Computed values

| Crystal | System | Method | Boron–fluorine distance for the bond that the reaction forms [Å] | Mayer bond order of the new B–F bond made by the reaction |
|---|---|---|---|---|
| pre-reactive complex for gas-phase ligand exchange between IrF₆ and BH₃ to form IrHF₅ and BH₂F | spin quartet | ωB97X-D3(BJ) | 1.41 | 0.80 |